Simulation summary

r2SCAN+rVV10 gives a C atom (bonded to 2 O and C) of intact adsorbed EtCOOH on bare (101) surface of anatase TiO2 (θ = 0.86 nm⁻²) a shortest bond length C-O of 1.24 Å, a longest bond length C-O of 1.30 Å, a bond length C-C of 1.50 Å and a height above the adsorbate-free surface's top heavy atom of 2.0 Å. r2SCAN+rVV10 predicts that a C atom (bonded to 2 O and C, and to Ge of the surface) of intact adsorbed CF3COOH on clean Ge(100)-p(2×2) surface with asymmetric dimers (θ = 0.78 nm⁻²) has a shortest bond length C-O of 1.38 Å, a longest bond length C-O of 1.40 Å, a bond length C-C of 1.53 Å, a bond length C-Ge (to the surface) of 2.07 Å and a height above the adsorbate-free surface's top heavy atom of 1.3 Å.